Computed values

According to hybrid DFT (HSE06), the point defect Zr_Bi in tellurobismuthite (bismuth(III) telluride) has a d_min(Zr–Te), q = +1 of 2.90 Å and an off-centre displacement of the Zr atom at charge +1 of 0.23 Å.